We ran r2SCAN on r2SCAN+rVV10 geometries on a surface O atom (bonded to Si, and to Ta of the adsorbate; level with the adsorbate-free surface's top heavy atom; one of 2 alike) beside the adsorbed product of the step O-H* + O-TaCl4* → (O)2TaCl3* + HCl (earlier: TaCl5 binds at O-H and loses Cl as HCl) on amorphous SiO2 bearing 4.1 OH groups per square nanometer (coverage 0.69 per nm²) (remark: one small patch, and a learned potential made the glass; the surface is metastable, as it has a lower form; the product may have lower forms) and found that its Bader atomic charge q(O) in the electronic ground state is -1.35 e, its net Bader charge of the core-ionized oxygen atom, core-hole charge included is -0.81 e and its initial-state O 1s CLS range over like atoms (max − min) is 0.31 eV.

When a surface O atom (bonded to H and Al, and to Al of the adsorbate; 0.2 Å below the adsorbate-free surface's top heavy atom) beside reacted AlMe3 (split into C2H6Al (on O) and CH3 (on Al)) on amorphous Al2O3 bearing 7.2 OH groups per square nanometer (coverage 0.90 per nm²) is calculated with r2SCAN on r2SCAN+rVV10 geometries (remark: one small patch, and a learned potential made the glass; the surface is metastable, as it has a lower form; other products may be lower), the Bader atomic charge q(O) in the electronic ground state is -1.49 e and the net Bader charge of the core-ionized oxygen atom, core-hole charge included is -0.86 e.